Computed values

[r²SCAN] Sr3Fe2O5 (Immm), (010) surface, 7.6 Å film: magnetic moment = 0.70 μB/atom
[CHGNet 0.3.0 (machine-learned potential)] InAlNSb (11-20) (P3m1, no. 156), film 7.8 angstroms in thickness: specific surface energy = 0.19 J/m2
[r2SCAN+D3(BJ)] Mg2SnSiN4 (Pc), neutral Mg interstitial, 32-atom cell, from the pure elements (remark: doubtful: it includes the strain energy of another functional's geometry): E_form = 3.20 eV
[rev-vdW-DF2] GeCr2SiTe6 (R3), Sn substituting for Cr (site 1 of 2), 1 in 6: net magnetic moment of the simulation cell (spin only) = 14.09 Bohr magnetons, maximum local spin moment = 3.034 Bohr magnetons